Simulation summary

| formula | space group | functional | result |
|---|---|---|---|
| TlO(OH) | Pmn2₁, #31 | r²SCAN | hole eff. mass (c direction) 1.9 m₀; a-axis hole effective mass 2.2 m₀; b-axis hole effective mass 3.4 m₀ |
| Li₅NiSi₂O₈ | C2, #5 | r2SCAN+U | b-axis hole effective mass 4.9 m₀; hole eff. mass (11° from [101̄]) 6.7 m₀; hole eff. mass (2° from [101]) 33 m₀ |
| C₉H₁₀ClCuNO₃P | P1̄, #2 | r2SCAN+rVV10 | hole eff. mass (11° from [11̄1̄]) 11 m₀; hole effective mass at 26° from the normal to the bc plane 16 m₀; effective mass of holes at 20° to the b-axis 26 m₀ |
| LaAg(SeO4)2 | P-1 | r²SCAN | effective mass of holes at 3° to the b-axis 2.0 m₀; effective mass of holes at 4° to the a-axis 14 m₀ |
| rubidium copper silver arsenide (Rb₄CuAgAs₂) | C2/m, #12 | r2SCAN+rVV10 | hole effective mass at 4° from the normal to the bc plane 2.5 m₀; b-axis hole effective mass 5.1 m₀; effective mass of holes at 4° to the c-axis 5.1 m₀ |
| AgIBr₂ | C2/m, #12 | r2SCAN+rVV10 | b-axis hole effective mass 0.48 m₀; hole eff. mass (c direction) 0.97 m₀; a-axis hole effective mass 39 m₀ |
| strontium magnesium rhodium oxide (Sr₂MgRhO₆) | I4/m, #87 | r²SCAN | basal-plane hole effective mass 3.0 m₀; hole eff. mass (c direction) 13 m₀ |
| Mg2(Se2O5)(SeO3) | P-1 | r²SCAN | hole eff. mass (13° from [11̄0]) 2.7 m₀; hole eff. mass (15° from [101]) 16 m₀; hole eff. mass (26° from [101̄]) 20 m₀ |
| potassium cerium aluminum sulfide (KCeAlS₄) | P2₁/m, #11 | r2SCAN+rVV10 | b-axis hole effective mass 0.26 m₀; a-axis hole effective mass 1.4 m₀; effective mass of holes along c* 9.1 m₀ |
| YAlO3 | Imma | r²SCAN | a-axis hole effective mass 0.87 m₀; hole eff. mass (c direction) 3.0 m₀; b-axis hole effective mass 3.0 m₀ |
| KCuMgS2 | P2/c | r²SCAN | effective mass of holes at 4° to the c-axis 1.1 m₀; b-axis hole effective mass 1.6 m₀; hole effective mass at 4° from the normal to the bc plane 5.2 m₀ |
| C₇H₇CuNO₆ | C2/c, #15 | r2SCAN+rVV10 | a-axis hole effective mass 4.8 m₀ |
| sodium titanium fluoride (NaTiF₄) | Pbcn, #60 | r2SCAN+U | b-axis hole effective mass 9.4 m₀ |
| BaH2Br4 | Fdd2 | r2SCAN+rVV10 | hole eff. mass (c direction) 0.92 m₀; b-axis hole effective mass 4.2 m₀; a-axis hole effective mass 6.5 m₀ |
| strontium manganese hafnium oxide (Sr₃MnHf₂O₉) | P3̄m1, #164 | r2SCAN+U | basal-plane hole effective mass 2.1 m₀; hole eff. mass (c direction) 2.2 m₀ |
| gadolinium rhodium chloride (Gd₆RhCl₁₀) | P1̄, #2 | r2SCAN+rVV10 | effective mass of holes at 3° to the b-axis 1.4 m₀; effective mass of holes at 7° to the a-axis 2.8 m₀; mh* (5° from c*) 19 m₀ |
| scandium chromium oxide (Sc₃CrO₆) | R3̄, #148 | r2SCAN+U | basal-plane hole effective mass 4.8 m₀; hole eff. mass (c direction) 5.3 m₀ |
| PuCoSbH | P3m1 | r²SCAN | basal-plane hole effective mass 2.0 m₀; hole eff. mass (c direction) 3.6 m₀ |
| V(CO₃)₂ | P2₁/c, #14 | r2SCAN+U | hole eff. mass (10° from [101̄]) 3.1 m₀; hole effective mass at 29° from the normal to the bc plane 8.8 m₀; b-axis hole effective mass 8.8 m₀ |
| Sb₂(SO₄)₃ | R3̄c, #167 | r²SCAN | basal-plane hole effective mass 1.1 m₀; hole eff. mass (c direction) 1.5 m₀ |
| LaCeSiCl2 | P3m1 | r2SCAN+rVV10 | basal-plane hole effective mass 43 m₀ |
| C16H13Cl2P | P-1 | r2SCAN+rVV10 | effective mass of holes at 2° to the a-axis 2.2 m₀; hole eff. mass (2° from [011̄]) 5.2 m₀ |
| K₂CdCr₂O₈·2H₂O | P1̄, #2 | r²SCAN | effective mass of holes at 9° to the a-axis 2.5 m₀; hole effective mass at 22° from the normal to the ac plane 3.8 m₀; hole eff. mass (9° from [011̄]) 6.2 m₀ |
| Cs2VTe2S | C2/m | r2SCAN+rVV10 | b-axis hole effective mass 2.8 m₀; effective mass of holes at 2° to the c-axis 27 m₀ |
| C₁₄H₈N₄S₆ | P1̄, #2 | r2SCAN+rVV10 | effective mass of holes at 4° to the a-axis 0.91 m₀; hole effective mass at 6° from the normal to the ac plane 5.9 m₀ |
| ordered Hf₀.₈₇₅Zr₀.₁₂₅O₂ | I4̄m2, #119 | r²SCAN | basal-plane hole effective mass 2.3 m₀; hole eff. mass (c direction) 1.6 m₀ |
| hydrochlorothiazide form I (C₇H₈ClN₃O₄S₂) | - | r2SCAN+rVV10 | m*h (∥ [101]) 5.6 m₀ |
| BiGeSbO6 | P312 | r²SCAN | basal-plane hole effective mass 0.80 m₀; hole eff. mass (c direction) 0.49 m₀ |
| C5H7NO3 | Fdd2 | r2SCAN+rVV10 | hole eff. mass (c direction) 6.9 m₀; b-axis hole effective mass 16 m₀ |
| TeSe₂ | P1, #1 | r2SCAN+rVV10 | hole eff. mass (25° from [110]) 0.40 m₀; hole eff. mass (4° from [011]) 1.8 m₀; hole eff. mass (21° from [11̄0]) 2.0 m₀ |
| chromium nitride (CrN) | Cmcm, #63 | r²SCAN | a-axis hole effective mass 2.1 m₀; hole eff. mass (c direction) 2.9 m₀; b-axis hole effective mass 3.4 m₀ |
| bismuth cobalt titanium oxide (Bi₂CoTiO₆) | Pm, #6 | r2SCAN+U | hole eff. mass (8° from [101]) 3.1 m₀; b-axis hole effective mass 6.2 m₀; hole eff. mass (15° from [101̄]) 15 m₀ |